DFT results

When a gallium-site vacancy in InGaZnO<sub>4</sub> (IGZO) (space group P2/m, #10) (with its cations ordered, net spin 1 μB at charge 0 and 0 μB at charge -1) is calculated with hybrid DFT (HSE06) (remark: one charge is never the lowest (negative U); the same atoms are lower as another defect), the (0/-) level relative to the valence band maximum is 1.87 eV and the (0/-) level's depth below the conduction band minimum is 1.15 eV. We ran dielectric-dependent range-separated hybrid r²SCAN on substitutional Be on the In site in freestanding InSe monolayer (remark: such values missed their lab check) and found that its (+/0) level relative to the valence band maximum is 1.33 eV, its (+/0) level's depth below the conduction band minimum is 1.85 eV, its vacuum-aligned ε(+1/0) is -5.62 eV, its (0/-) level relative to the valence band maximum is 1.68 eV, its (0/-) level's depth below the conduction band minimum is 1.50 eV and its vacuum-aligned ε(0/-1) is -5.26 eV. When an extra Ga atom in borosilicate glass with four B to 15 Si (mean over cells' lowest sites) is calculated with r²SCAN+rVV10 on r²SCAN geometries (remark: not checked against measurements; the glass is a bond-switching model), the (+/0) level relative to the valence band maximum is 4.52 eV. We ran PBEsol on r²SCAN geometries on an extra Co atom in amorphous SiO2 (mean over cells' lowest sites) (remark: not checked against measurements; a learned potential made the glass; charge or spin leaves the guest in some cells; inside a band) and found that its (3+/2+) level relative to the valence band maximum is -1.12 eV. We ran r²SCAN with HSE06 band edges on substitutional magnesium on the lead site in antiferroelectric lead zirconate (on the 4g site with 4 O neighbours at a mean 2.50 Å) (remark: the carriers may be the host's own; may be too deep; the host's gap is unsure; the carriers probably lie mostly on the host's atoms) and found that its (0/2-) level relative to the valence band maximum is 3.54 eV and its (0/2-) level's depth below the conduction band minimum is 0.31 eV. When substitutional carbon on the tellurium site in rhombohedral antimony telluride (space group R-3m, #166) (on the 6c site with 3 Sb neighbours at a mean 3.00 Å) is calculated with DD-RSH-CAM + a hydrogenic model with r²SCAN's band mass (remark: an unsure finite-size correction; spin-orbit coupling matters here, and is left out; this method missed its lab check), the (0/-) level relative to the valence band maximum is 0.00 eV, the (0/-) level's depth below the conduction band minimum is 0.28 eV, the (-/2-) level relative to the valence band maximum is 0.00 eV and the (-/2-) level's depth below the conduction band minimum is 0.28 eV. We ran DFT (r2SCAN) on Be on Si's site in diamond cubic Si (space group Fd-3m) (in its lowest form at each charge) (remark: the spin is unsure) and found that its (0/-) level relative to the valence band maximum is 0.02 eV, its pressure coefficient of the energy separation from the VBM up to the (0/-1) level is -4 meV/GPa and its pressure coefficient of E<sub>C</sub> − ε(0/-1) is -14 meV/GPa. Experimentally, Si (Fd-3m) has a defect level above the valence band of 0.42 eV (for Be, acceptor). When substitutional cobalt on the silicon site in zinc-blende SiGe (an ordered alloy, in its lowest form at each charge) is calculated with DFT (r2SCAN) (remark: not checked against measurements), the (-/2-) level relative to the valence band maximum is 0.58 eV, the pressure coefficient of the energy separation from the VBM up to the (-1/-2) level is 14 meV/GPa and the pressure coefficient of E<sub>C</sub> − ε(-1/-2) is -31 meV/GPa. We ran hybrid DFT (HSE06) on substitutional iron on the silicon site in β-silicon nitride (net spin 5 μB at charge -1 and 4 μB at charge -2) and found that its (-/2-) level relative to the valence band maximum is 3.69 eV and its (-/2-) level's depth below the conduction band minimum is 2.08 eV. When a chlorine interstitial in zinc-blende boron nitride is calculated with DD-RSH-CAM (remark: a lower state may be missing; this method missed its lab check), the (+/0) level relative to the valence band maximum is 3.94 eV and the (+/0) level's depth below the conduction band minimum is 2.60 eV. We ran PBEsol on r²SCAN geometries on an extra Mo atom in hydrogenated amorphous carbon (a-C:H) with 36% H (mean over cells' lowest sites) (remark: not checked against measurements; the glass is a bond-switching model; charge or spin leaves the guest in some cells; this method may prefer other sites; inside a band) and found that its (2+/+) level relative to the valence band maximum is -1.15 eV. We ran r²SCAN+rVV10+SOC on F on Se's site in free-standing monolayer MoSSe (Janus 2H) (remark: such values missed their lab check) and found that its (+/0) level relative to the valence band maximum is 0.74 eV, its (+/0) level's depth below the conduction band minimum is 0.86 eV, its vacuum-aligned ε(+1/0) is -5.07 eV, its (0/-) level relative to the valence band maximum is 1.78 eV, its (0/-) level's depth below the conduction band minimum is -0.18 eV and its vacuum-aligned ε(0/-1) is -4.04 eV. We ran DD-RSH-CAM on interstitial Zn in FeSi-type RuSi (space group P213) (remark: an unsure finite-size correction; a lower state may be missing; spin-orbit coupling matters here, and is left out; a less sure level; a charge may not be stable; this method missed its lab check) and found that its (2+/+) level relative to the valence band maximum is 0.18 eV, its (2+/+) level's depth below the conduction band minimum is 0.29 eV, its (+/0) level relative to the valence band maximum is 0.26 eV and its (+/0) level's depth below the conduction band minimum is 0.21 eV. We ran G0W0@r²SCAN + r²SCAN relaxation energies on substitutional molybdenum on the aluminum site in GaAl<sub>7</sub>N<sub>8</sub> (space group Cm, #8) (an ordered alloy, on the 4b site with 4 N neighbours at a mean 1.89 Å) (remark: less sure for a partly filled d or f shell; an unsure finite-size correction; the host's gap may be too narrow; not converged with the cell's size; not checked against measurements) and found that its (3+/2+) level relative to the valence band maximum is 1.30 eV. When interstitial La in amorphous Si<sub>2</sub>N<sub>2</sub>O (mean over cells' lowest sites) is calculated with DFT (r2SCAN) (remark: not checked against measurements; a learned potential made the glass; the guest binds to a flaw of the glass in some cells), the (3+/+) level relative to the valence band maximum is 0.64 eV. We ran rev-vdW-DF2 on Ga monovacancy in a free-standing GaS monolayer (remark: such values missed their lab check) and found that its (2+/+) level relative to the valence band maximum is -0.92 eV, its (2+/+) level's depth below the conduction band minimum is 3.35 eV, its vacuum-aligned ε(+2/+1) is -7.37 eV, its (+/-) level relative to the valence band maximum is 0.54 eV, its (+/-) level's depth below the conduction band minimum is 1.89 eV and its vacuum-aligned ε(+1/-1) is -5.91 eV. We ran hybrid DFT (HSE06) on substitutional yttrium on the antimony site in orthorhombic antimony selenide (on the 4c site with 6 Se neighbours at a mean 2.95 Å) (remark: the carriers may be the host's own; a charge may not be stable) and found that its (0/2-) level relative to the valence band maximum is 1.35 eV and its (0/2-) level's depth below the conduction band minimum is 0.11 eV. We ran dielectric-dependent range-separated hybrid r²SCAN on S substitutional at the W site of freestanding single-layer 2H-WS<sub>2</sub> (remark: an unsure charge correction; such values missed their lab check) and found that its (-/2-) level relative to the valence band maximum is 3.11 eV, its (-/2-) level's depth below the conduction band minimum is -0.18 eV and its vacuum-aligned ε(-1/-2) is -3.32 eV. When As on O's site in monoclinic HfO2 (space group P21/c) (on the O site with 3 Hf neighbours at a mean 2.08 Å, net spin 1 μB at charge 0 and 0 μB at charge -1) is calculated with HISS (remark: one charge is never the lowest (negative U); this method missed its lab check), the (0/-) level relative to the valence band maximum is 4.08 eV and the (0/-) level's depth below the conduction band minimum is 2.50 eV. We ran hybrid DFT (HSE06) on interstitial Pd in MgO (space group Fm-3m) (remark: a lower state may be missing; less sure for a partly filled d or f shell; the host's gap may be too narrow; this method missed its lab check) and found that its (2+/+) level relative to the valence band maximum is 2.04 eV, its (2+/+) level's depth below the conduction band minimum is 4.50 eV, its (+/0) level relative to the valence band maximum is 3.03 eV and its (+/0) level's depth below the conduction band minimum is 3.51 eV. We ran dielectric-dependent range-separated hybrid r²SCAN on Si substitutional at the S site of freestanding single-layer 2H-MoS<sub>2</sub> (remark: such values missed their lab check) and found that its (2+/+) level relative to the valence band maximum is -0.15 eV, its (2+/+) level's depth below the conduction band minimum is 2.90 eV, its vacuum-aligned ε(+2/+1) is -6.81 eV, its (+/0) level relative to the valence band maximum is 0.29 eV, its (+/0) level's depth below the conduction band minimum is 2.46 eV and its vacuum-aligned ε(+1/0) is -6.37 eV. We ran PBEsol on r²SCAN geometries on interstitial Al in amorphous Si<sub>4</sub>O<sub>5</sub>N<sub>2</sub> (mean over cells' lowest sites) (remark: not checked against measurements; a learned potential made the glass) and found that its (3+/+) level relative to the valence band maximum is 0.00 eV. When substitutional tantalum on the cadmium site in hawleyite (cadmium sulfide) is calculated with r²SCAN with HSE06 band edges (remark: spin-orbit coupling matters here, and is left out; less sure for a partly filled d or f shell; an unsure finite-size correction), the (3+/2+) level relative to the valence band maximum is 1.10 eV and the (3+/2+) level's depth below the conduction band minimum is 1.01 eV. We ran DD-PBE0 on r²SCAN geometries on interstitial Cu in amorphous Y<sub>2</sub>Si<sub>2</sub>O<sub>7</sub> (mean over cells' lowest sites) (remark: not checked against measurements; a learned potential made the glass) and found that its (2+/+) level relative to the valence band maximum is 3.29 eV and its (+/-) level relative to the valence band maximum is 5.35 eV. We ran DFT (r2SCAN) on substitutional arsenic on the gallium site in β-gallium oxide (space group C2/m, #12) (in its lowest form at each charge) (remark: its two charges lie on unlike sites or axes; not checked against measurements) and found that its (2+/0) level relative to the valence band maximum is 2.21 eV, its pressure coefficient of the energy separation from the VBM up to the (+2/0) level is 25 meV/GPa and its pressure coefficient of E<sub>C</sub> − ε(+2/0) is 20 meV/GPa. We ran DD-r²SCAN on substitutional magnesium on the aluminum site complexed with a hydrogen interstitial in theta-alumina (space group C2/m, #12) (in its lowest form at each charge) (remark: the pair may not be bound; not checked against measurements) and found that its (0/2-) level relative to the valence band maximum is 6.19 eV, its pressure coefficient of the energy separation from the VBM up to the (0/-2) level is 14 meV/GPa and its pressure coefficient of E<sub>C</sub> − ε(0/-2) is 31 meV/GPa. We ran hybrid DFT (HSE06) on a tantalum interstitial in CdI2-type hafnium disulfide (remark: a lower state may be missing; not converged with the cell's size; spin-orbit coupling matters here, and is left out; a less sure level; less sure for a partly filled d or f shell; this method missed its lab check) and found that its (4+/3+) level relative to the valence band maximum is 0.60 eV and its (4+/3+) level's depth below the conduction band minimum is 1.24 eV. We ran hybrid DFT (HSE06) on substitutional calcium on the niobium site in zeta-niobium pentoxide (remark: a charge may not be stable; the host's gap is unsure) and found that its (-/2-) level relative to the valence band maximum is 1.24 eV, its (-/2-) level's depth below the conduction band minimum is 2.93 eV, its (2-/3-) level relative to the valence band maximum is 1.36 eV and its (2-/3-) level's depth below the conduction band minimum is 2.81 eV. We ran PBEsol on r²SCAN geometries on an extra aluminum atom in fluorosilicate glass (SiOF) with F content of 7% (mean over cells' lowest sites) (remark: not checked against measurements; the glass is a bond-switching model) and found that its (3+/+) level relative to the valence band maximum is 1.47 eV and its (+/0) level relative to the valence band maximum is 3.89 eV. We ran hybrid DFT (HSE06) on interstitial C in ferroelectric LiTaO3 (space group R3c) (remark: a lower state may be missing; the host's gap is unsure; this method missed its lab check) and found that its (4+/2+) level relative to the valence band maximum is 3.85 eV, its (4+/2+) level's depth below the conduction band minimum is 1.63 eV, its (2+/0) level relative to the valence band maximum is 3.91 eV and its (2+/0) level's depth below the conduction band minimum is 1.58 eV. We ran hybrid DFT (HSE06) on substitutional hafnium on the germanium site in cristobalite-like germanium diselenide (space group I-42d, #122) (remark: spin-orbit coupling matters here, and is left out; less sure for a partly filled d or f shell; the host's gap may be too narrow) and found that its (0/2-) level relative to the valence band maximum is 1.83 eV and its (0/2-) level's depth below the conduction band minimum is 0.65 eV. When substitutional nitrogen on the oxygen site in quartz (silica) (space group P3<sub>2</sub>21, #154) (net spin 2 μB at charge +1 and 1 μB at charge 0) is calculated with DD-r²SCAN, the (+/0) level relative to the valence band maximum is 3.07 eV and the (+/0) level's depth below the conduction band minimum is 7.51 eV.